Cr1 Mo1 W6 (Cmmm) by r2SCAN => imaginary part of the interband dielectric function at 3 eV 21, imaginary part of the interband dielectric function at 5 eV 23
Ga4 La3 Si2 (C2/m) by r2SCAN => bare conduction-electron plasma energy E_p 3.35 eV, unscreened plasma energy (minimum over polarisation directions) 2.71 eV, lowest-energy plasmon 13.71 eV, localized surface plasmon resonance quality factor −ε_1/ε_2 at 633 nm 0.13, percentage of solar radiation absorbed by an opaque slab 48 %, visible light transmission (VLT) through a 10 nm film 31 %
C4H8MnN2O6 (C2/c) by r2SCAN+U+rVV10 => NN N–H separation 1.02 Å, NN H–C separation 1.09 Å, NN C–O separation 1.25 Å, NN Mn–O separation 2.17 Å
Ba3 O9 V1 Zr2 (C2/m) by HSE06 => calculated minimum vertical gap between the valence and conduction bands 2.72 eV
HfCuGa (P-6m2) by r2SCAN => Ga quadrupolar coupling constant C_Q (absolute value) 36.5 MHz, highest NQR transition frequency for Ga 18.2 MHz
CrAmCmHfO6 (F-43m) by r2SCAN+U shifted to the HSE06 gap => linear absorption coefficient (direct transitions, 589 nm) 32 per μm, ideal solar cell efficiency for a 0.5 μm thick absorber with direct absorption only 28.4 %
Ag1 Sn1 Te3 Y1 (P21/m) by r2SCAN + spin-orbit coupling => VB spin splitting 0.00 meV, VB spin-splitting coefficient α 0.00 eV Å, conduction-electron spin splitting 0.00 meV, conduction-band spin-splitting constant α 0.00 eV Å
Pd2AgAu (P4/mmm) by r2SCAN => density of states at the Fermi level with spin-orbit coupling 0.52 per eV per atom
Fe3 Ir1 Si4 (R3) by r2SCAN => average net Bader charge per Fe atom -0.08 e, average net Bader charge per Ir atom -1.92 e, average net Bader charge per Si atom 0.54 e
HfPdAs (I4/mmm) by r2SCAN => ΔH_f -0.8 eV/atom
Ni4 Rh1 Sc1 (F-43m) by r2SCAN (remark: metallic, and in good metals electrons carry most of the heat) => B/G 2.08, longitudinal wave velocity 6.02 km s⁻¹, v_t 3.26 km s⁻¹, Debye-averaged speed of sound 3.64 km s⁻¹, Debye temp. 467 K, minimum lattice thermal conductivity κ_min 1.3 W/(m K)
Mn2Co3IrGa2 (P-4m2) by r2SCAN => net magnetization 1.07 T, spin polarization P at the Fermi energy 17 %
Lu2 Pt1 Si1 (Amm2) by r2SCAN => volume per atom 21 Å3/atom
Ga3 Rh1 Sc3 Si2 (P-62m) by r2SCAN => (ρλ)_max (worst transport axis) 32.1 ×10⁻¹⁶ Ω m²
Ni12 P7 U2 (P-6) by r2SCAN => number of 6d electrons per uranium atom in filled states 3.1, number of 5f electrons per uranium atom in filled states 3.0, centre of gravity of the occupied U 5f states with respect to the Fermi energy -0.76 eV, number of 3d electrons per nickel atom in filled states 8.8, centre of gravity of the occupied Ni 3d states with respect to the Fermi energy -2.44 eV, number of 3p electrons per phosphorus atom in filled states 3.7
Cu2TiS4 (Imma) by r2SCAN => imaginary part of the interband dielectric function at 0.5 eV 30, imaginary part of the interband dielectric function at 0.75 eV 30, imaginary part of the interband dielectric function at 1 eV 34, imaginary part of the interband dielectric function at 1.25 eV 21, imaginary part of the interband dielectric function at 1.5 eV 12, imaginary part of the interband dielectric function at 2 eV 12
Ge3 Nb1 O9 Rb1 (P-6c2) by r2SCAN => G 37.9 GPa, modulus of elasticity 96.3 GPa, Poisson's ratio 0.27, volumetric mass density 4.05 g/cc, bulk modulus B 67.5 GPa, A^U 0.28
B1 Ca1 Ru2 Zn2 (P4/mmm) by r2SCAN => imaginary part of the interband dielectric function at 3 eV 12, imaginary part of the interband dielectric function at 5 eV 4.1
La1 Ni2 Sn2 (P4/nmm) by r2SCAN => real dielectric function ε_1(633 nm) -1.2, imaginary permittivity ε″ at 633 nm 14
Pt1 Rh1 Y3 (P21/c) by r2SCAN => NN Y–Rh separation 2.76 Å, NN Y–Pt separation 2.82 Å
Cs2 O12 Pd1 Pu3 (R-3) by r2SCAN+U => average net Bader charge per Cs atom 0.92 e, average net Bader charge per Pd atom 1.60 e, average net Bader charge per Pu atom 2.70 e, average net Bader charge per O atom -0.96 e
Ca3 Eu1 O12 Zr4 (Pm) by r2SCAN => spin splitting between the valence band edges 4.03 eV, opposite-spin conduction band edge above the CBM 0.08 eV
Gd6 Zn23 (Fm-3m) by r2SCAN => elastic constant C11 127 GPa, elastic constant C12 58.1 GPa, elastic constant C44 53.9 GPa
Ag1 Cd1 Na1 Se2 (P3m1) by r2SCAN+rVV10 shifted to the HSE06 gap => calculated absorption onset relative to the band gap 0.03 eV, direct-transition absorption onset at α = 10 × 10⁴ cm⁻¹ 2.79 eV, linear absorption coefficient (direct transitions, 589 nm) 3.6 per μm, ideal solar cell efficiency for a 0.5 μm thick absorber with direct absorption only 22.7 %
Ru4 Sc1 Ti3 (Pmmm) by r2SCAN => G 104 GPa, modulus of elasticity 268 GPa, Poisson's ratio 0.29, volumetric mass density 8.28 g/cc, bulk modulus B 208 GPa, A^U 0.41
As2 Cr1 O8 Sr1 (C2/m) by r2SCAN+U => density-of-states mass of conduction electrons 5.8 m_e, effective density of states in the conduction band at 300 K 3.5e+20 cm^-3, separation between the lowest conduction band and the next one of the same spin 1.90 eV, effective mass (holes) 5.3 m_e, m*_DOS,h 4.5 m_e, effective density of states in the valence band at 300 K 2.4e+20 cm^-3
In2 Sc1 Te4 Y1 (P2/m) by r2SCAN+rVV10 => interband transition threshold 1.18 eV, percentage of solar radiation absorbed by an opaque slab 62 %, visible light transmission (VLT) through a 10 nm film 32 %, hyperbolic bandwidth 0.00 eV, avg. Im ε_inter for λ from 800 to 2500 nm 1.0
Bi1 Cr2 O6 Y1 (R3) by r2SCAN+U => G 84.7 GPa, modulus of elasticity 215 GPa, Poisson's ratio 0.27, volumetric mass density 7.19 g/cc, bulk modulus B 146 GPa, A^U 0.48
Hg1 I6 Pd1 Rb2 (I4/mmm) by r2SCAN+rVV10 => number of 5p electrons per iodine atom in filled states 5.4, VBM-referenced center of mass of the occupied I 5p partial DOS -1.79 eV
Eu2 I6 Pb1 (R-3m), 151Eu Mössbauer spectroscopy by r2SCAN+rVV10 => isomer shift at Eu nuclei (EuF3 standard) -13.2 mm/s, europium nuclear quadrupole coupling e²Qq 1.13 mm/s, electric field gradient (EFG) V_zz at europium nuclei 0.90 ×10²¹ V/m², asymmetry parameter of the electric field gradient at Eu 0.00
Hg1 I4 K1 Na1 (P21/m) by r2SCAN+rVV10 => ΔH_f -1.0 eV/atom
ordered In0.5Al0.5 (P21/m) by r2SCAN => ΔH_f 0.1 eV/atom